| Compound | System | Method | Remark | Log10 of the rate of crossing the barrier in s⁻¹ (from the gas at 1 Torr, per free site, 200 °C) | Log10 of the rate of crossing the barrier in s⁻¹ (from the gas at 1 Torr, per free site, 300 °C) | Log10 of the rate of crossing the barrier in s⁻¹ (from the gas at 1 Torr, per free site, 400 °C) | Log10 of the rate constant of crossing the barrier in s⁻¹ (from the adsorbed state, 100 °C) | Log10 of the rate constant of crossing the barrier in s⁻¹ (from the adsorbed state, 200 °C) | Log10 of the rate constant of crossing the barrier in s⁻¹ (from the adsorbed state, 300 °C) |
|---|---|---|---|---|---|---|---|---|---|
| α-cristobalite SiO2(101) surface with 4.9 single silanol groups/nm² | reaction O-WF5* + glycol → O-WF4(OCH2CH2OH)* + HF (co-reactant's ligand exchange; following O-H* + WF6 → O-WF5* + HF; the grafted W is bonded to one O of the surface), periodic cell with a 1.63 nm² cross section | transition-state theory on RPBE//r²SCAN+rVV10 | r2SCAN+rVV10 missed its lab check on barriers | -13.5 | -11.5 | -10.1 | -8.7 | -4.7 | -2.1 |